Within HSE06, Se on O's site in monoclinic ZrO2 in P21/c (on the O site with 3 Zr neighbours at a mean 2.09 Å, net spin 1 μB at charge +3 and 0 μB at charge +2) (remark: it has rearranged away from the named sites; one charge is never the lowest (negative U)) is found to have a mass-weighted displacement ΔQ between charge states +3 and +2 of 2.42 amu^½ Å and a max. atomic displacement, +3/+2 of 0.24 Å.
Within HISS, a carbon-for-oxygen substitution complexed with a tin-for-hafnium substitution in monoclinic HfO$_2$ in P2$_1$/c (O site, CN = 3 (Hf), d$_{avg}$ = 2.08 Å, M = 2 μB (q = 0), 1 μB (q = -1), metastable at q = -1) (remark: one charge is never the lowest (negative U); the spin is unsure) is found to have a mass-weighted displacement ΔQ between charge states 0 and -1 of 2.56 amu^½ Å and a max. atomic displacement, 0/-1 of 0.14 Å.
An iron-for-gallium substitution complexed with a vacancy on the nitrogen sublattice in alpha-GaN (M$_{tot}$ = 5 μ_B at q = +3, M$_{tot}$ = 4 μ_B at q = +2, metastable state at q = +2) was studied in HSE06, where its mass-weighted displacement ΔQ between charge states +3 and +2 equals 4.79 amu^½ Å and its max. atomic displacement, +3/+2 equals 0.55 Å.
interstitial oxygen near the interface between amorphous Al$_2$O$_3$ and the underlying amorphous InGa$_3$Zn$_2$O$_8$ (interface 1, depth 3.6 Å into a-Al$_2$O$_3$, CN(Al) = 1 and CN(O) = 1 for charge +1, CN(Al) = 4 for charge -2) was studied in HSE06 (remark: one site in one model; a metastable level; this method missed its lab check; includes rebonding), where its mass-weighted displacement ΔQ between charge states 0 and -1 equals 7.8 amu^½ Å.
Substitutional platinum complexed with fluorine at an interstitial site in diamond cubic Si (M$_{tot}$ = 0 μ_B at q = +1, M$_{tot}$ = 1 μ_B at q = 0, metastable state at q = 0) was studied in HISS (remark: it has rearranged away from the named sites), where its mass-weighted displacement ΔQ between charge states +1 and 0 equals 1.86 amu^½ Å and its max. atomic displacement, +1/0 equals 0.10 Å.
Within r2SCAN, a zinc-for-indium substitution complexed with a vacancy on the indium sublattice in c-In$_2$O$_3$ (first In site 6-coordinate by O, mean 2.18 Å, second In site 6-coordinate by O, mean 2.19 Å, spin-only moments 3 μB (charge +1) and 2 μB (charge 0)) (remark: the same atoms are lower as another defect; the spin is unsure) is found to have a mass-weighted displacement ΔQ between charge states +1 and 0 of 1.97 amu^½ Å and a max. atomic displacement, +1/0 of 0.36 Å.
A vacancy of O next to interstitial H in HfZrO4 in Pc (on the O site with 1 Hf + 2 Zr neighbours at a mean 2.11 Å, net spin 1 μB at charge -2 and 0 μB at charge -3) was studied in r2SCAN (remark: one charge would lose its carrier to a band), where its mass-weighted displacement ΔQ between charge states -2 and -3 equals 3.82 amu^½ Å and its max. atomic displacement, -2/-3 equals 0.36 Å.
Within DD-r²SCAN, a carbon-for-oxygen substitution complexed with a vacancy on the oxygen sublattice in monoclinic Ga$_2$O$_3$ (at O sites with 3 Ga neighbors (average 1.91 Å) and 4 Ga neighbors (average 2.01 Å), spin moment 1 μB in the +1 charge state and 0 μB in the 0 charge state, with the 0 charge state in a metastable structure) (remark: one charge is never the lowest (negative U)) is found to have a mass-weighted displacement ΔQ between charge states +1 and 0 of 3.37 amu^½ Å and a max. atomic displacement, +1/0 of 0.39 Å.
A magnesium-for-silicon substitution in β-SiC (overall spin moment 3 μB when the defect charge is +1, 2 μB when it is 0) was studied in DD-r²SCAN, where its mass-weighted displacement ΔQ between charge states +1 and 0 equals 0.80 amu^½ Å and its max. atomic displacement, +1/0 equals 0.06 Å.
P on N's site in wurtzite AlN in P63mc (net spin 0 μB at charge +4 and 1 μB at charge +3) was studied in HISS (remark: it has rearranged away from the named sites; the same atoms are lower as another defect; an unsure charge correction), where its mass-weighted displacement ΔQ between charge states +4 and +3 equals 5.15 amu^½ Å and its max. atomic displacement, +4/+3 equals 0.73 Å.
Within r2SCAN, Zn on Al's site next to interstitial H in alpha-Al2O3 in R-3c (net spin 0 μB at charge 0 and 1 μB at charge -1, in a metastable form at charge 0) (remark: one charge is never the lowest (negative U)) is found to have a mass-weighted displacement ΔQ between charge states 0 and -1 of 2.74 amu^½ Å and a max. atomic displacement, 0/-1 of 1.00 Å.
Ge on Si's site next to interstitial H in α-quartz SiO2 in P3221 (net spin 0 μB at charge +1 and 1 μB at charge 0) was studied in HSE06 (remark: it has rearranged away from the named sites; one charge is never the lowest (negative U)), where its mass-weighted displacement ΔQ between charge states +1 and 0 equals 9.25 amu^½ Å and its max. atomic displacement, +1/0 equals 0.96 Å.
Within DD-r²SCAN, a lithium-for-zinc substitution complexed with a nitrogen-for-oxygen substitution in InGaZnO$_4$ in P2/m (cation-ordered model, O sublattice site surrounded by 2 Ga + 2 Zn at 1.99 Å on average, spin moment 1 μB at charge +3 and 2 μB at charge +2, higher-energy local minimum at charge +2) (remark: one charge is never the lowest (negative U)) is found to have a mass-weighted displacement ΔQ between charge states +3 and +2 of 3.99 amu^½ Å and a max. atomic displacement, +3/+2 of 0.31 Å.
S on Zn's site in zinc-blende ZnS in F-43m (net spin 0 μB at charge 0 and 1 μB at charge -1) was studied in DD-r²SCAN, where its mass-weighted displacement ΔQ between charge states 0 and -1 equals 6.34 amu^½ Å and its max. atomic displacement, 0/-1 equals 0.62 Å.